First-principles data

| Crystal | Space group | Case | Method | Result |
|---|---|---|---|---|
| SnPtTe | Pbca | - | r²SCAN | volume 23.8 Å³ per atom |
| NiAc2Si | Amm2 | - | r²SCAN | bulk modulus 51 GPa |
| Ru3Zr4FeTe4 | P-43m | (100)-oriented surface | r²SCAN+rVV10 | semilocal ionisation energy 3.81 eV; semilocal electron affinity 2.60 eV |
| TiHf3KN5 | R3m | - | r²SCAN | volume 12.5 Å³ per atom |
| Ni4B3 | C2/c | (11-1)-oriented surface, nonmagnetic calculation | r²SCAN | work function 4.80 eV |
| Zr3Ge2C2 | R-3m | - | PBEsol | formation energy -0.70 eV per atom |
| LiLaPd6B | P42/mmc | - | r²SCAN | shear modulus 38 GPa; Young's modulus 104 GPa |
| Zn4Mn3Ti3O16 | R32 | - | HSE06 | volume 10.9 Å³ per atom |